| crystal | symmetry | functional | remark | excess enthalpy over a mechanical mixture of Cm PbMg5S2Se4 and Cm PbMg5Te2Se4 [meV atom⁻¹] |
|---|---|---|---|---|
| Mg5PbTeSSe4 | Cm | r²SCAN | doubtful: the cell and its end members may not have kept one structure | 19.79 |